α-aluminium oxide, Zr–Y complex (Zr<sub>Al</sub>–Y<sub>Al</sub>), charge -1, spin 1, about C1 symmetry, nucleus: Y with 6 O at 2.10 to 2.30 Å, part of the defect, 2.7 Å from the atom with the most spin
functional: DD-PBE0 on HSE06 geometries
net unpaired spin inside the atomic Voronoi polyhedron: 0.303 electrons

attack of two HF on the Si–N bond of Si(OSiH<sub>3</sub>)<sub>3</sub>–NHSiH<sub>3</sub> (SiON cluster model) in water, 3 further explicit waters, etchant at 1 mol/L, its parts already together, associative path
functional: PBE0-D3(BJ)/SMD//B3LYP-D4
remark: this method missed its lab check; ωB97M-V's Si-N barriers are far below those from measured etch rates
maximum Gibbs energy rise from the reactants or any minimum to a later transition state at 25 °C: 56.6 kJ mol⁻¹
log₁₀(k<sub>TST</sub>/s⁻¹) per bond (25 °C, [preassociated etchant] = 1 M): 2.9

rearranged, initially bare β-Si<sub>3</sub>N<sub>4</sub>(0001) with 2.7 N/nm² each replaced by 3 Br, reaction N(surface) + 3/2 Br2(g) → 3 Br(surface) + 1/2 N2(g), 1.50 nm² cell
functional: r²SCAN+rVV10
remark: not checked against measurements; a rebuilt layer, which a real surface needn't reach; its edge-sharing tetrahedra may be unusually reactive
mean reaction energy between zero coverage and this coverage: -5.61 eV

Sn_Ga with added F near the a-HfO<sub>2</sub>/a-InGaZnO<sub>4</sub> interface, 1.1 Å into the amorphous InGaZnO4 from interface 1
functional: DFT-HSE06
remark: one site in one model; a lower state of another sort isn't counted; includes a wider rearrangement of the stack; not checked against measurements
dissociation energy for release of a free F atom, defect charge q = +1 in both initial and final states: 2.50 eV
F binding energy with E<sub>F</sub> at the conduction band edge of a-InGaZnO<sub>4</sub> (free-atom reference, positive = bound): 3.64 eV

fluorinated (-111) facet of m-HfO<sub>2</sub> carrying 18.3 F per square nanometre, reaction Hf(dmae)* + 3 F* → Hf vacancy + HfF3(dmae)(g) (dmae = 2-dimethylaminoethoxide) at a top Hf atom (originally bonded to 6 F; already out on the surface, 6.3 Å from its lattice site), in a rebuilt form of the surface, 1.31 nm² cell
functional: rev-vdW-DF2//r²SCAN+rVV10
remark: not checked against measurements; the surface has many rebuilt forms, and lower ones may exist; the surface is metastable, as it has a lower form
energy to desorb the etch product: 2.24 eV

vacant O site near the interface of SiO<sub>2</sub> on 4H-SiC (0001) and (000-1), 5.2 Å into the amorphous SiO2 from interface 1, the Si face, (0001), of 4H-SiC against SiO2, total charge 0, reaction: Si-Si + a free H atom → Si• + H-Si, or a bridge of H
functional: RPBE
remark: one path at one site in one model; more than one step, with one saddle converged; not checked against measurements
reverse energy barrier: 1.49 eV

a-SiO<sub>2</sub> terminated by OH at an areal density of 4.1 nm⁻², band of the torsion of OH bonded to Si (one mode per cell) at the reacting site after the step O-H* + SiH3(NiPr2) → O-SiH3* + HNiPr2, 1.5 nm² cell
functional: DFT-PBEsol
remark: not checked against measurements; one small patch, and a learned potential made the glass; the product may have lower forms; less sure, as it couples to atoms that were held
per-cell infrared absorption intensity for light polarized normal to the surface: 6.1 km/mol

HfSiO4 (I41/amd), La on Hf's site next to Si on Hf's site, charge -2, C1 symmetry
functional: DFT-r2SCAN
mean separation of the defect's silicon atom from 3 neighbouring oxygen atoms: 1.737 Å
net integrated spin magnetization: 1 μ_B

hydrogen-passivated silicon (111) surface outside the reaction site, reaction AsH2C(CH3)3(g) → AsHC(CH3)3* + H* (dissociative adsorption) at two neighbouring top atoms (bare Si and bare Si), 1.15 nm² cell
functional: r²SCAN+rVV10
remark: this method missed its lab check on barriers
activation barrier relative to the adsorbed state: 0.05 eV
transition-state energy relative to the separated reactants: -1.13 eV
barrier for the reverse reaction: 1.59 eV

Ga<sub>2</sub>O<sub>3</sub> in the amorphous phase, Ga atom (bonded to 4 O; 2.43 Å from the defect) at interstitial H (charge -1; as a hydroxyl; nearest metals Ga at 2.4 Å, Ga at 2.6 Å, Ga at 3.0 Å, Ga at 3.4 Å and Ga at 3.4 Å)
functional: LAK on r²SCAN geometries
remark: such values missed their lab check; a learned potential made the glass; metals trap two of the electrons; includes a lasting rearrangement of the glass
⁷¹Ga quadrupole coupling constant (C_Q): 15.3 MHz

a single Hf adatom at an A step (with a square microfacet) of Cu(111)
functional: RPBE
remark: the same calculation in r2SCAN+rVV10 missed its lab check on barriers; the adatom is metastable, as it's lower once it enters or rearranges the surface
diffusion barrier for hops on the terrace above the step: 0.059 eV
hop barrier for an adatom attached at the step's foot, moving along the step: 0.259 eV
hopping barrier for interlayer transport down the step, measured from the upper-edge site: 0.980 eV
E<sub>ES</sub> (hopping), descent saddle relative to terrace saddle: 1.013 eV
push-out barrier for step descent, from the upper edge: 0.000 eV
additional step-edge barrier for exchange descent, taken as descent saddle energy minus terrace saddle energy: 0.034 eV

zincblende boron nitride, B-on-N antisite defect, charge -1, spin 1/2, about C3v symmetry, nucleus: N with 4 B at 1.55 to 1.57 Å, 2.64 Å from the atom with the most spin, mean of 3 alike
functional: r²SCAN on HSE06 geometries
remark: in a test radical the isotropic part was over 25% off the all-electron value
isotropic hyperfine parameter A<sub>iso</sub> of ¹⁴N: 6.61 MHz
axial part b of the ¹⁴N hyperfine interaction (A∥ = a<sub>iso</sub> + 2b): 1.93 MHz

bixbyite In2O3 (Ia-3), Mo on In's site next to interstitial F, charge +1, spin 1/2, on the In site with 6 O at a mean 2.19 Å, about C1 symmetry, nucleus: In with 6 O at 2.12 to 2.25 Å, 3.37 Å from the atom with the most spin
functional: DD-PBE0 on HSE06 geometries
quadrupolar coupling constant C<sub>Q</sub> of ¹¹⁵In: 129 MHz
net unpaired spin inside the atomic Voronoi polyhedron: 0.005 electrons

self-trapped holes (a peroxide at charge +2) in amorphous Ga-Zn oxide (Ga:Zn = 1:1), mean over sites at the top of the valence band, Fermi level at the conduction band minimum, against the perfect film
functional: DFT-r2SCAN
remark: a learned potential made the glass; not checked against measurements, and a related check on crystals missed
formation energy in charge state +2: 3.91 eV

wurtzite ZnO (P63mc), Na on Zn's site next to a vacancy of O, net spin 0 μB at charge +1 and 1 μB at charge 0
functional: DD-r²SCAN + one-dimensional multiphonon theory with HSE06 coupling
remark: one charge is never the lowest (negative U); from an extrapolated curve; other routes probably dominate; near or past the s-wave limit, so it only shows fast capture; such values missed their lab check badly, and real capture can be far faster
σ<sub>n</sub> (direct multiphonon, 300 K, q = +1): 2.6e-13 cm²

MoBr4 adsorbed on Mo(110) precovered with 10.7 Si per nm², 1.12 nm² cell
functional: optB88-vdW//rev-vdW-DF2
remark: the same calculation in rev-vdW-DF2 missed its lab check on clean surfaces
binding energy to the surface (negative if bound): -2.45 eV

hydroxylated monoclinic HfO<sub>2</sub> (-111) facet with 2.3 terminal OH and 2.3 μ-OH groups per nm², surface O atom (bonded to Hf, and to Si of the adsorbate; level with the adsorbate-free surface's top heavy atom) beside the adsorbed product of the step O-SiH2(NHtBu)* + H2O → O-SiH2(OH)* + tBuNH2 (earlier: SiH2(NHtBu)2 binds at O-H and loses NHtBu as tBuNH2), coverage 0.76 per nm²
functional: r²SCAN on r²SCAN+rVV10 geometries
remark: the product may have lower forms
ground-state QTAIM charge of O: -1.47 e
Bader charge on core-ionised O, counting the hole's positive charge: -0.84 e

amorphous 1:2:1 indium-gallium-zinc oxide, O atom (neighbours Ga at 1.83 Å (which has 4 O), Ga at 1.86 Å (4 O), In at 2.14 Å (6 O)), defect-free, quenched sample 6, 1 eV broadening, energy scale calibrated to ZnO's measured peak
functional: r²SCAN with half a core hole
remark: not checked against measurements; a learned potential made the glass
O K-edge XANES peak height (absolute cross section, peak 1 of 2): 0.99 Mb
O K-edge XAS peak cross-section (peak 2 of 2): 1.04 Mb

orthorhombic (Pca2_1) ZrO<sub>2</sub>(001) ferroelectric capacitor with W(110) electrodes at zero bias, 8 cation planes thick, bcc W strained to fit the film, abrupt single-domain model, polarization counted from cubic fluorite, with 1 O removed for each outermost cation at its top interface, at the bottom electrode
functional: spin-polarized r²SCAN+rVV10 on geometries relaxed without spin
remark: the same calculation in r2SCAN+rVV10 missed its lab check; includes any change in the interface's bonding
ΔΦ<sub>B</sub> for electrons (P away from electrode − P toward electrode): -0.53 eV

CH2CO adsorbed on Ni/Si-terminated NiSi(010) (axes b < a < c)
functional: r²SCAN+rVV10//rev-vdW-DF2
remark: the same calculation in rev-vdW-DF2 missed its lab check on binding energies
harmonic Gibbs free energy of adsorption at 10 Pa and 200 °C: -1.53 eV
harmonic Gibbs free energy of adsorption at 10 Pa and 300 °C: -1.24 eV
harmonic Gibbs free energy of adsorption at 10 Pa and 400 °C: -0.96 eV

amorphous In-Zn oxide (In:Zn = 2:1), O atom (bonded to 2 In and 1 Zn at 1.96 to 2.13 Å), defect-free, quenched sample 6
functional: HSE06 on r²SCAN geometries
remark: such values missed their lab check; a learned potential made the glass
oxygen-17 quadrupolar coupling C_Q: 3.28 MHz

α-Ga<sub>2</sub>O<sub>3</sub> (R-3c) with Mo/(Mo+Ga) = 3.12% (1.3×10²¹ cm⁻³), periodic array of neutral dopants, at the undoped r2SCAN lattice, no spin-orbit coupling
functional: DFT-r2SCAN
remark: not checked against measurements
Mo-projected weight of the conduction-band edge: 0.5 %
CBM exchange splitting ΔE<sub>ex</sub> (minority − majority): 0.024 eV

zincblende cadmium(II) telluride, P–P complex (P<sub>Te</sub>–P<sub>Te</sub>), charge +2, C1 symmetry, atom: one of the defect's two P, with 1 P and 3 Cd as neighbours
functional: DFT-r2SCAN
ω<sub>E</sub> (stiffest axis, all other atoms clamped): 317 cm-1
middle principal Einstein frequency of the atom with the rest of the lattice held fixed: 296 cm-1
Einstein-oscillator wavenumber ν̃_E for one atom vibrating along its axis of smallest force constant in an otherwise rigid lattice: 258 cm-1

anatase TiO2 with 2 In for Ti and 2 interstitial H in 8 formula units, lowest arrangement found, stress-free
functional: DFT-PBEsol
remark: the same calculation in r2SCAN+rVV10 missed its lab check; these methods wrongly put other TiO2 phases below rutile
E<sub>rel</sub> (rutile reference): 8.6 meV per formula unit

the reaction O3* → O2* + O* on Ru(0001) precovered with 2.9 PF3 per nm², 1.02 nm² cell
functional: rev-vdW-DF2
remark: this method missed its lab check on clean surfaces' barriers; an adsorbed state may be short-lived; only a state on top of the layer, and a chemisorbed one may have been missed; it may split as it lands; no saddle was found on the path
energy of the highest point on the proposed path relative to the adsorbed reactant: 0.05 eV

cubic yttrium(III) oxide, Si–Ge complex (Si<sub>Y</sub>–Ge<sub>Y</sub>), charge +1, spin 1/2, on the Y site with 6 O at a mean 2.28 Å and the Y site with 6 O at a mean 2.28 Å, about C1 symmetry, nucleus: Y with 6 O at 2.25 to 2.37 Å, 3.79 Å from the atom with the most spin
functional: r²SCAN on HSE06 geometries
remark: this charge is never the stable one; the isotropic part lacks core polarization
⁸⁹Y Fermi contact coupling a<sub>iso</sub>: -7.97 MHz
⁸⁹Y dipolar hyperfine coupling constant T (A∥ = A<sub>iso</sub> + 2T): -0.88 MHz

gas-phase dissociative ionization e⁻ + GeCl3(SMe) → GeCl3 + SMe⁺ (rearranged) + 2 e⁻
functional: B2GP-PLYP-D3(BJ)//ωB97X-D3(BJ)
remark: not checked against measurements
thermodynamic threshold (T = 0 K): 10.98 eV

alpha-quartz germanium oxide, F–Al complex (F<sub>O</sub>–Al<sub>Ge</sub>), charge -1, spin 1/2, about C1 symmetry, nucleus: F with 1 Al at 1.73 Å, part of the defect, 2.29 Å from the atom with the most spin
functional: DFT-HSE06
remark: this charge is never the stable one
net unpaired spin inside the atomic Voronoi polyhedron: 0.120 electrons
integrated s spin density inside the atomic PAW sphere: 0.008 electrons
spin-up minus spin-down p occupation in the atom's PAW sphere: 0.077 electrons

gaseous Mo(iPrCp)H2, name: dihydrido(isopropylcyclopentadienyl)molybdenum
functional: binary-encounter-Bethe (BEB) theory on G0W0 levels//ωB97X-D3(BJ)
remark: not checked against measurements
total electron-impact ionization cross section at 8 eV: 0.0356 Å²
total electron-impact ionization cross section at 10 eV: 0.795 Å²
total electron-impact ionization cross section at 12 eV: 2.43 Å²
total electron-impact ionization cross section at 15 eV: 5.69 Å²
total electron-impact ionization cross section at 20 eV: 11.8 Å²
total electron-impact ionization cross section at 30 eV: 20.1 Å²

a-GaZnO (Ga:Zn = 5:1), H on metal at interstitial H (charge -1)
functional: DFT-r2SCAN
remark: such values missed their lab check, which had only other elements; a learned potential made the glass; some sites include a lasting rearrangement of the glass; most sites probably have a lower form
average of abs(C_Q) for hydrogen-2 over the 13 sites where it is bound to 1 Ga and 1 Zn: 0.071 MHz

hexagonal tantalum(III) nitride (TaN) (P-62m), Co dopant on a N site
functional: DFT-r2SCAN
net Bader charge of cobalt: -1.07 e
atomic magnetic moment of cobalt: 0 μ_B
V<sub>rel</sub>: 9.5 Å³
shortest cobalt-tantalum distance: 2.10 Å
shortest cobalt-nitrogen distance: 2.15 Å

zinc-blende GaP (F-43m), O on P's site next to interstitial H, charge 0, atom: O with 3 Ga at 1.98 to 1.99 Å, part of the defect
functional: HSE06 ΔSCF on r²SCAN geometries
remark: such values missed their lab check; one k-point can split like atoms by about 0.3 eV
O 1s core-level binding energy shift relative to substitutional O on the P site in charge state +1: -0.64 eV